Simulation summary

InGeNbO6 (space group P42nm, tetragonal); r2SCAN meta-GGA; bulk modulus B0 219 GPa
Sr6CdSnB6O18 (space group R-3, rhombohedral); r2SCAN meta-GGA; bulk modulus B0 85 GPa